Computed values

r2SCAN predicts that La2Rh3CuGe4 [P-4m2] has a mean Bader charge (La) of 1.59 e, a mean Bader charge (Rh) of -0.88 e, a mean Bader charge (Cu) of -0.13 e and a mean Bader charge (Ge) of -0.10 e.
r2SCAN+rVV10 predicts that CsN2F [C2/m] has a nearest neighbours (N–N) of 1.09 Å and a nearest neighbours (Cs–F) of 2.88 Å.
r2SCAN gives PbNp2O8 [C2/m] a formation energy of -2.33 eV/atom.
r2SCAN+rVV10 predicts that CsIn3Cl8 [P-3m1] has a nearest neighbours (In–Cl) of 2.36 Å and a nearest neighbours (Cs–Cl) of 3.50 Å.
HSE06 gives SrAuP [P63/mmc] a calculated band gap with spin-orbit coupling of 0.00 eV.
r2SCAN+rVV10 gives C2H4ONF [P-1] an energy above hull of 204 meV/atom, a cohesive energy of 4.37 eV/atom and a density of 1.66 g/cm³.
r2SCAN shifted to the HSE06 gap gives AgZn2InS4 [I-42m] a calculated onset above band gap of 0.04 eV, an onset of direct absorption at 10 per μm of 3.46 eV, a direct absorption at 589 nm of 0.00 per μm and an efficiency of an ideal solar cell 0.5 μm thick by direct absorption of 17.4 %.
r2SCAN gives Ta4Cr3Fe [Pmmm] a states at Fermi level with spin-orbit coupling of 0.59 per eV per atom and a cohesive energy with spin-orbit coupling of 5.61 eV/atom.